{"compound": "ScAs3Te6", "space_group": "R3m, no. 160", "method": "rVV10", "heat of formation [eV/atom]": -0.29}
{"compound": "Rb4Na2AsP", "space_group": "P-6m2", "method": "r²SCAN+D3(BJ)", "remark": "doubtful: it includes the strain energy of another functional's geometry", "heat of formation [eV/atom]": -0.43}
{"compound": "CuGaSTe", "space_group": "P-3m1, no. 164", "method": "r²SCAN+D3(BJ)", "heat of formation [eV/atom]": -0.15}
{"compound": "GaSb3Se3Te3", "space_group": "Pm", "method": "LDA", "remark": "doubtful: it includes the strain energy of another functional's geometry", "heat of formation [eV/atom]": -0.17}
{"compound": "Li2N3Br", "space_group": "P4/mbm, no. 127", "method": "PET-OMat-S (machine-learned potential)", "heat of formation [eV/atom]": -0.52}
{"compound": "Al3Rh3NiPd2Zn3", "space_group": "Imm2", "method": "AM05", "remark": "doubtful: it includes the strain energy of another functional's geometry", "heat of formation [eV/atom]": -0.71}
{"compound": "MgCu5", "space_group": "P-62m, no. 189", "method": "r²SCAN", "heat of formation [eV/atom]": -0.01}
{"compound": "MgHgMo2N4", "space_group": "P-3m1, no. 164", "method": "PET-OMat-S (machine-learned potential)", "heat of formation [eV/atom]": -0.38}
{"compound": "ZnHgS2", "space_group": "Pmn21, no. 31", "method": "r²SCAN+D3(BJ)-ATM", "heat of formation [eV/atom]": -0.57}
{"compound": "Co2NiAl3", "space_group": "P4/mmm, no. 123", "method": "AM05", "heat of formation [eV/atom]": -0.64}
{"compound": "HfWSi2C4", "space_group": "P3m1, no. 156", "method": "r²SCAN", "heat of formation [eV/atom]": 0.01}
{"compound": "SnGeC4", "space_group": "P3m1, no. 156", "method": "PET-OMAD-S (machine-learned potential)", "heat of formation [eV/atom]": 0.99}
{"compound": "La2AlPb", "space_group": "Amm2, no. 38", "method": "r²SCAN", "heat of formation [eV/atom]": -0.63}
{"compound": "BeHg3Te4", "space_group": "P-43m, no. 215", "method": "AM05", "heat of formation [eV/atom]": -0.18}
{"compound": "CuHf3N4", "space_group": "Pm-3m", "method": "PBEsol", "heat of formation [eV/atom]": -1.38}
{"compound": "CrMoRu", "space_group": "Imma, no. 74", "method": "HSE06", "heat of formation [eV/atom]": 0.57}
{"compound": "Sc3AgZn3Si2", "space_group": "P-62m, no. 189", "method": "r²SCAN", "heat of formation [eV/atom]": -0.60}
{"compound": "SrAu5", "space_group": "P6/mmm, no. 191", "method": "SCAN", "heat of formation [eV/atom]": -0.54}
{"compound": "Ni5GeSn", "space_group": "P4/mmm, no. 123", "method": "PET-OMat-S (machine-learned potential)", "heat of formation [eV/atom]": -0.17}
{"compound": "C15 LaRh2", "space_group": "Fd-3m", "method": "RPA@PBEsol", "remark": "doubtful: it includes the strain energy of another functional's geometry", "heat of formation [eV/atom]": -0.62}
{"compound": "Ba4La2AlInO2", "space_group": "I4/mmm", "method": "HSE06", "heat of formation [eV/atom]": -1.19}
{"compound": "TiAs2O6Cl2", "space_group": "P-3, no. 147", "method": "SevenNet-0+D3(BJ) (machine-learned potential)", "heat of formation [eV/atom]": -1.59}
{"compound": "half-Heusler HfIrAs", "space_group": "F-43m", "method": "r²SCAN", "heat of formation [eV/atom]": -1.04}
{"compound": "Sc2MoO6", "space_group": "I-42m", "method": "PBEsol", "heat of formation [eV/atom]": -2.86}
{"compound": "LiAlS2", "space_group": "P63/mmc", "method": "mBEEF", "heat of formation [eV/atom]": -1.21}
{"compound": "Ba2AgAu4Sb3", "space_group": "P-4m2, no. 115", "method": "r²SCAN", "heat of formation [eV/atom]": -0.65}
{"compound": "Ti3MoRh2", "space_group": "P4/mmm, no. 123", "method": "LDA", "remark": "doubtful: it includes the strain energy of another functional's geometry", "heat of formation [eV/atom]": -0.60}
{"compound": "Ti7TaC4", "space_group": "R3m, no. 160", "method": "PBEsol", "heat of formation [eV/atom]": -0.71}
{"compound": "Ga2In2TeS3Se2", "space_group": "P1, no. 1", "method": "rev-vdW-DF2", "remark": "doubtful: it includes the strain energy of another functional's geometry", "heat of formation [eV/atom]": -0.53}
{"compound": "Mg2Be3STe4", "space_group": "R3m, no. 160", "method": "PET-OMat-S (machine-learned potential)", "heat of formation [eV/atom]": -0.53}
{"compound": "Sc2GaAl3", "space_group": "R-3m, no. 166", "method": "r²SCAN", "heat of formation [eV/atom]": -0.57}
{"compound": "Rh2PtIn", "space_group": "P4/mmm, no. 123", "method": "PET-OMat-S (machine-learned potential)", "heat of formation [eV/atom]": -0.22}